Simulation summary

Formula  Symmetry  Case  Method  Remark  Result
Sn$_{3}$Ge$_{3}$Si  Cm  -  HSE12+SOC  -  density of states within about 0.4 eV of the Fermi energy 0.015 states/eV per atom
Na3LuCl6  R-3  neutral Cl interstitial, 30-atom cell  r²SCAN  -  total magnetic moment per cell 1 Bohr magnetons; highest spin magnetic moment among all atomic sites 0.383 Bohr magnetons
Ge4SiC  I-4m2  Ga substituting for Ge (next to 2 C and 2 Ge), 1 in 20  OFR2  -  density of states within about 0.4 eV of the Fermi energy 0.140 states/eV per atom
Li$_{2}$CuAsS$_{4}$  I-42m  -  HSE06  -  calculated width of the largest electronic gap close to E$_{F}$ 2.038 eV; calculated HOMO-LUMO gap 2.038 eV
FePtPd$_{3}$Ni$_{3}$  P-4m2  neutral Pt$_{\mathrm{Pd}}$ center (next to 2 Fe, 6 Ni, 2 Pd and 2 Pt), 32-atom cell, from the pure elements  PBEsol  -  formation energy E$_{f}$ -0.26 eV
lutetium fluoride  Pm-3m  Cl$_{\mathrm{F}}$ center, 1 in 24  HSE06  doubtful: it includes the strain energy of another functional's geometry  substitution energy E$_{sub}$ 2.84 eV
Fe$_{4}$Ir$_{4}$Mn$_{4}$Al$_{3}$Ga  P-43m  -  HSE06  -  density of states within about 0.4 eV of the Fermi energy 0.438 states/eV per atom; degree of spin polarisation around E$_{F}$ -25.77 %; highest spin magnetic moment among all atomic sites 4.114 Bohr magnetons
Y2InSn2  P4/mbm  (100) surface, 3.9 Å film  PBEsol  -  work function Φ 4.39 eV
Ca2CdI6  P-31m  sheet, 1 layer  r2SCAN+D3(BJ)  -  ionisation energy 6.99 eV
Sr$_{2}$NiZn$_{3}$Ga$_{4}$  C222  -  r²SCAN  -  density of states within about 0.4 eV of the Fermi energy 0.445 states/eV per atom
HfZrAu2Ge4  P4mm  Ga substituting for Ge (next to 4 Au and 4 Hf), 1 in 16  r²SCAN  -  density of states within about 0.4 eV of the Fermi energy 0.409 states/eV per atom
Y$_{3}$WO$_{7}$  C222$_{1}$  N$_{\mathrm{O}}$ center (site 2 of 5), 1 in 28  vdW-DF2  doubtful: it includes the strain energy of another functional's geometry  substitution energy E$_{sub}$ 1.91 eV
Nb$_{3}$MoRu$_{2}$  -  (010) slab, about 13 Å thick ({110} on the underlying cubic axes)  r²SCAN  -  work function Φ 4.50 eV
Ta$_{3}$Mo$_{8}$  C2/m  -  PBEsol  -  min. optical phonon freq. at Γ (imag. as negative) 132.4 cm⁻¹
RbInW$_{2}$O$_{8}$  P-3m1  Ta$_{\mathrm{W}}$ center, 1 in 6  HSEsol  -  calculated width of the largest electronic gap close to E$_{F}$ 4.765 eV; calculated HOMO-LUMO gap 1.480 eV; total magnetic moment per cell 1 Bohr magnetons; highest spin magnetic moment among all atomic sites 0.661 Bohr magnetons
Si6CGe5  Pm  As substituting for Ge (site 2 of 5), 1 in 20  vdW-DF2  -  density of states within about 0.4 eV of the Fermi energy 0.081 states/eV per atom
AgCu$_{3}$Al$_{6}$  P3m1  Pd$_{\mathrm{Cu}}$ center (site 1 of 3), 1 in 12  r²SCAN  doubtful  substitution energy E$_{sub}$ -1.75 eV
InGa$_{4}$AsSb$_{4}$  Imm2  -  PET-MAD-S 1.6 (machine-learned potential)  without LO-TO splitting  top zone-centre optical mode 244 cm⁻¹
ScPd2Cu  I4/mmm  (100) surface, 4.0 Å film  r2SCAN+SOC  -  work function Φ 3.97 eV
Cs$_{3}$Rb$_{2}$I$_{5}$  C2/m  (100) surface plane, 7.6 Å film  PBEsol  -  E$_{vac}$ − E$_{CBM}$ 1.94 eV
SnInS$_{2}$Br  P2$_{1}$/m  -  r2SCAN+rVV10  -  effective mass of electrons 0.46 m_e
Sc$_{4}$Ag$_{2}$InAl  R-3m  -  LDA  -  density of states within about 0.4 eV of the Fermi energy 0.884 states/eV per atom
YbBr2  Pbcn  La substituting for Yb, 1 in 8  r²SCAN  doubtful: a missing or small moment may come from starting with too little spin, or none  calculated width of the largest electronic gap close to E$_{F}$ 0.742 eV; calculated HOMO-LUMO gap 0.000 eV
Sc$_{5}$ZrP$_{6}$  C2/m  (010) surface plane, 16.7 Å film  BEEF-vdW  -  work function Φ 4.16 eV
MgAu$_{6}$  P4/mmm  neutral V$_{\mathrm{Au}}$ center (12-fold site), 28-atom cell  WC  -  density of states within about 0.4 eV of the Fermi energy 0.286 states/eV per atom
Co$_{2}$NiAl  I-4m2  (100) surface plane, 7.3 Å film  HSE06  doubtful: it includes the strain energy of another functional's geometry  γ$_{surf}$ 1.74 J/m2
Nb2Se3Te  P-6m2  -  r2SCAN+D3(BJ)  -  lattice parameter a 3.503 Å; lattice parameter c 26.43 Å
NaH3N2C2O3  P21/m  P substituting for O (site 1 of 3), 1 in 12  HSE06  -  lattice parameter a 5.168 Å; unit-cell edge length b 6.770 Å; lattice parameter c 7.367 Å; average distance from the dopant atom to the nearest neighboring atom 1.715 Å; relative change in mean atomic volume 6.576 %
Zn$_{4}$N$_{2}$HF  F222  -  r²SCAN  -  volume 10.7 Å^3/atom
Sr$_{2}$SnO$_{2}$S$_{2}$  C2/m  Br$_{\mathrm{S}}$ center, 1 in 8  r²SCAN  -  lattice parameter a 12.20 Å; unit-cell edge length b 3.878 Å; lattice parameter c 7.109 Å; mean distance between the dopant and its 2 nearest neighbours 3.028 Å; relative change in mean atomic volume 2.900 %
CsKNa$_{2}$Te$_{2}$  P-3m1  (10-10) surface plane, 13.9 Å film  WC  -  E$_{vac}$ − E$_{CBM}$ 2.22 eV
CaPd$_{3}$S$_{4}$  Pm-3n  neutral V$_{\mathrm{Pd}}$ center, 32-atom cell, from the pure elements  r²SCAN  -  formation energy E$_{f}$ 2.61 eV